First-principles data

crystal & space group & system & functional & remark & result \\
\hline
reaction Ru(C2H5)Cp(CO)2* → RuCp(CO)2* + C2H5* on Ru(0001) precovered with 7.5 H per nm² & - & 1.59 nm² cell & rev-vdW-DF2 & this method missed its lab check on clean surfaces' barriers & activation barrier from the adsorbed reactant 0.61 eV; energy of the transition state relative to the gas-phase reactant -1.99 eV; energy of the transition state less that on the clean surface, both relative to the gas 0.38 eV \\
neutral P atom interacting with a neutral I atom in vacuum & - & lowest electronic state found, spin-unrestricted & scalar-relativistic r2SCAN & - & expectation value of S² (1.2 Å apart) 2.01; expectation value of S² (1.3 Å apart) 2.01; expectation value of S² (1.4 Å apart) 2.01; expectation value of S² (1.5 Å apart) 2.01; expectation value of S² (1.6 Å apart) 2.01; expectation value of S² (1.8 Å apart) 2.01 \\
CoCp2 adsorbed on Si(100)-(2×1), with one Cl on each dimer atom & - & coverage 0.85 per nm², intact & rev-vdW-DF2//r2SCAN+rVV10 & not checked against measurements; the gap nearly closes, so it's sensitive to the cell and method & adsorption energy (negative if bound) -0.95 eV \\
single Mn adatom on the Cu(100) surface & - & - & transition-state theory on RPBE with r2SCAN+rVV10's prefactor & the same calculation in r2SCAN+rVV10 missed its lab check on barriers & rate per path of hopping in the easiest direction (25 °C) 410000 s⁻¹; rate per path of hopping in the easiest direction (100 °C) 1e+07 s⁻¹; rate per path of hopping in the easiest direction (250 °C) 3.8e+08 s⁻¹; rate per path of hopping in the easiest direction (400 °C) 2.9e+09 s⁻¹ \\
a-Si3N4 with an areal density of 4.3 per nm² for NH2 and 4.3 per nm² for NH & - & reaction Hhfac → C5HO2F6* + H* (Hhfac = hexafluoroacetylacetone (enol)), 1.16 nm² cell, gas at 10 Pa & transition-state theory on HSE06-D3(BJ)//r2SCAN+rVV10 & r2SCAN+rVV10 missed its lab check on sticking probabilities; its edge-sharing tetrahedra may be unusually reactive; no saddle was found; one patch of a glass that a learned potential made; the slab has a lower form & log10 of the forward rate per site in s⁻¹, ignoring the reverse reaction (250 °C) 4.2 \\
monoclinic hafnium(IV) oxide & #14 & Hf-site Ba & DFT-r2SCAN & - & unpaired electrons (charge +4) 0.0; unpaired electrons (charge +2) 0.0; unpaired electrons (charge 0) 0.0; unpaired electrons (charge -1) 1; unpaired electrons (charge -2) 0.0 \\
the Os vacancy on Al-terminated CsCl-type OsAl(111) & - & ideal cut, lowest-energy termination & DFT-PBEsol & the same calculation in r2SCAN missed its lab check on pure metals' adatoms; may depend on the cell's size; this ideal face wouldn't be stable in equilibrium & migration barrier 2.38 eV \\
the gas-phase dissociative electron attachment e⁻ + MoO(NMe2)2 → MoO(NMe2)⁻ + NMe2 & - & - & ωB97M-V//ωB97X-D3(BJ) & not checked against measurements & thermochemical threshold energy at 0 K 2.43 eV \\
gaseous tetraisopropoxozirconium (Zr(OiPr)4) & - & O atom (bonded to C and Zr; one of 4 alike), isolated molecule & r2SCAN+rVV10 & - & bond length O-C 1.40 Å; bond length O-Zr 1.94 Å \\
amorphous SiO2 with 4.1 OH/nm² & - & band of the symmetric Si-O stretch of O bonded to C and Si (mixed with the skeletal bend at Si bonded to C and three O; one mode per cell) at the reacting site after the step O-H* + SiPh(OMe)3 → O-SiPh(OMe)2* + MeOH, 1.5 nm² cell & rev-vdW-DF2 & not checked against measurements; one small patch, and a learned potential made the glass; the product may have lower forms & infrared intensity (per cell, field normal to the surface) 3.2 km/mol \\
pristine (100) surface of TiN & - & reaction MoCl5 → MoCl4* + Cl* at a full inhibitor layer of 1-hexyne (bound by BuCCH → C6H9* + ½ H2; 5.6 per nm²), 1.78 nm² cell & optB88-vdW//r2SCAN+rVV10 & not checked against measurements; the inhibitors move aside, over an unknown barrier & reaction energy (from the separated reactants to the adsorbed products) -2.75 eV \\
AlB2-type lutetium diboride & #191 & r2SCAN structure & r2SCAN with spin–orbit coupling + Boltzmann transport with a constant mean free path & not checked against measurements & transverse orbital magnetoresistance Δρ/ρ (averaged over three axes, with field times mean free path at 100 T nm) 0.31 %; transverse orbital magnetoresistance Δρ/ρ (averaged over three axes, with field times mean free path at 1000 T nm) 18 %; longitudinal orbital magnetoresistance Δρ/ρ (averaged over three axes, with field times mean free path at 100 T nm) 0.10 %; longitudinal orbital magnetoresistance Δρ/ρ (averaged over three axes, with field times mean free path at 1000 T nm) 6.4 % \\
CuNi2Ti & #59 & with the a axis shorter than b & RPBE & not checked against measurements & ballistic conductance per area (across the (001) plane) 0.440 ×10¹⁵ S/m²; ballistic conductance per area (across the (100) plane) 0.768 ×10¹⁵ S/m²; ballistic conductance per area (across the (010) plane) 0.722 ×10¹⁵ S/m²; ballistic conductance per area (across the (110) plane) 0.702 ×10¹⁵ S/m²; ballistic conductance per area (across the (101) plane) 0.624 ×10¹⁵ S/m²; ballistic conductance per area (across the (011) plane) 0.551 ×10¹⁵ S/m² \\
Σ99(771) symmetric tilt grain boundary with rotation axis [1-10] in fcc iridium & - & - & DFT-r2SCAN & - & radius of the largest interstitial hole, to the nearest nucleus 2.09 Å \\
amorphous-phase InGaZnO4 & - & O atom (bonded to 1 In and 2 Zn; 3.77 Å from the defect) at an O vacancy holding two H (charge +2; as one H on metal and a hydroxyl; the missing O was bonded to 3 In; nearest metals In at 2.0 Å, In at 2.1 Å, In at 2.3 Å, Zn at 3.1 Å and In at 3.2 Å) & HSE06 on r2SCAN geometries & such values missed their lab check; a learned potential made the glass; the sign means little, as η is near 1 & quadrupole coupling C_Q of ¹⁷O 5.75 MHz \\
Mo(100) surface carrying 7.6 adsorbed fluorine atoms per nm², with no termination before adsorption & - & reaction HF(g) → F(surface) + 1/2 H2(g), 0.79 nm² cell & r2SCAN+rVV10 & this method missed its lab check; r2SCAN+rVV10's magnetism here may be an artefact & mean reaction energy (from zero up to this coverage) -1.79 eV \\
amorphous indium gallium oxide with an atomic In:Ga ratio of 3:1 & - & In atom (neighbours O at 2.17, 2.19, 2.22, 2.23, 2.23, 2.41 and 2.44 Å; nearest metal In at 3.26 Å; 2.81 Å from the defect) at interstitial H (charge +1; as a hydroxyl; nearest metals In at 2.7 Å, In at 2.8 Å, In at 2.8 Å, Ga at 3.0 Å and In at 3.2 Å) & HSE06 on r2SCAN geometries & such values missed their lab check, which had only other elements; a learned potential made the glass; includes a lasting rearrangement of the glass; the sign means little, as η is near 1 & quadrupole coupling C_Q of ¹¹⁵In -119 MHz; field-gradient asymmetry η 0.87 \\
the gas-phase dissociative electron attachment e⁻ + InCl(NMe3) → In(NMe3)⁻ + Cl & - & - & PBE0-D3(BJ)//ωB97X-D3(BJ) & not checked against measurements & thermochemical threshold energy at 0 K 4.40 eV \\
Si adatom on the FeB-type TiSi(100) surface with Si termination & - & ideal cut, lowest-energy termination & DFT-PBEsol & the same calculation in r2SCAN missed its lab check on pure metals' adatoms; uses lower magnetic states in which it wasn't relaxed; this ideal face wouldn't be stable in equilibrium & migration barrier (along [010]) 0.55 eV; migration barrier (across [010]) 1.50 eV \\
Rh growth on Rh(111) by thermal ALD with sequential exposures to Rh(hexafluoroacetylacetonate)(CO)2 and H2O2 & - & doses: 10 Pa for 2 s then 100 Pa for 10 s, with 5 s purges, hfac: hexafluoroacetylacetonate & a mean-field microkinetic model on RPBE//rev-vdW-DF2 (worse than guessing on published processes) & this model missed its lab check; depends on steps whose barriers are unknown; the model has no sink for the precursor's carbon, so any that stays limits growth; no growth of Rh, with solid C favoured; that may be false, as this functional puts deposition too far uphill & net Rh growth per cycle (200 °C) 0.067 atoms/nm² \\
W(NtBu)2(NMe2)2 adsorbed on bare NiSi(010), in the setting Pnma, whose b is the shortest axis & - & coverage 0.44 per nm², intact & r2SCAN+rVV10 & not checked against measurements; partly dissociated, with a bond stretched by over 18%; the thin slab distorts; the surface is metastable, as it has a lower form & adsorption energy (negative if bound) -3.80 eV \\
RhSi growth on the Si-terminated (011) surface of MnP-type RhSi (lattice parameters b < a < c) by thermal ALD with RhH(PF3)4 first and Si2H6 second & - & doses: 10 Pa for 2 s then 100 Pa for 10 s, with 5 s purges & a mean-field microkinetic model on rev-vdW-DF2 (worse than guessing on published processes) & this model missed its lab check; growth from the precursor alone may be false; no growth of RhSi; that may be false, as this functional puts deposition too far uphill; not yet steady & net Rh growth per cycle (400 °C) 0.095 atoms/nm²; net Si growth per cycle (400 °C) 0.13 atoms/nm² \\
CH4 adsorbed on Hf/N-terminated HfN(100) & - & - & rev-vdW-DF2 & the program warned about an electronic state & zero-point energy change on adsorption 0.03 eV; net Bader charge on the adsorbate -0.05 e; work function change on adsorption (one adsorbate per 1.03 nm²) -0.18 eV; highest harmonic wavenumber of the adsorbate 3062 cm-1 \\
gas-phase formation of IrF5I and HF from IrF6 and HI by protonolysis & - & - & CCSD(T)//ωB97X-D3(BJ) & the same calculation in ωB97M-V missed its lab check on activation energies; strong spin-orbit coupling is left out; its basis overbinds saddles with such heavy atoms, so the barrier is probably too low & transition-state enthalpy at 298 K (relative to the separated reactants, quartet path, step 1 of 2) 25.1 kJ/mol \\